DFT results

When trigonal TiTeSe in P3m1 is calculated with DFT-r2SCAN, the width of the hyperbolic range of photon energy is 0.03 eV, the chroma C* is 6, the lightness L* is 65, the redness a* is -4, the yellowness b* is 4 and the least plasma energy over polarisations is 0.56 eV.
When triclinic Ga3Al2SiSb4 in P1 is calculated with DFT-PBEsol, the mean linear thermal expansion at 300 K in the full quasi-harmonic approximation by PBEsol is 5.3 10⁻⁶/K and the share of the other modes' expansion at 300 K that stiffening modes cancel, by PBEsol is 35 %.
When tetragonal UOCl4 in I4/m is calculated with DFT-HSE06, the calculated least direct gap is 3.01 eV.
When hexagonal LuHSe in P63/mmc (carriers: holes) is calculated with PBEsol, with HSE06's band energies, the acoustic phonons' share of the holes' resistance, to the nearest 5% is 0.0 % and the holes' density-of-states mass on HSE06's bands is 0.33 mₑ.
When rhombohedral Pb3Sb2Te2S4 in R-3m is calculated with r2SCAN+rVV10 (remark: without LO-TO splitting), the highest zone-center phonon is 241 cm-1.
We ran r2SCAN+D4 on Hf(CN2)2 in P2/m and found that its volume is 15.3 Å³/atom.
We ran DFT-r2SCAN on orthorhombic Li2Tl2SiS4 in C222 and found that its electron effective mass is 0.65 m_e.
When hexagonal TiOF2 in P-6m2 is calculated with DFT-r2SCAN, the density is 2.79 g/cm³, the energy above competing phases is 30 meV/atom and the cohesive energy is 5.86 eV/atom. Experimentally, TiOF2 (cubic, Pm-3m) has a density of 3.09 g/cm³ (X-ray diffraction).